Calculated properties

- gaseous P(NEt2)2(OH)⁺, doublet, cation of: bis(diethylamino)(hydroxy)phosphine: ωB97X-D3(BJ) q_Hirshfeld(P) 0.45 e, least positive Hirshfeld charge on one diethylamido ligand 0.21 e, most positive Hirshfeld charge on one diethylamido ligand 0.31 e, OH group charge (Hirshfeld) 0.02 e, Hirshfeld atomic spin population of phosphorus 0.47, lowest Hirshfeld spin population on one diethylamido ligand 0.11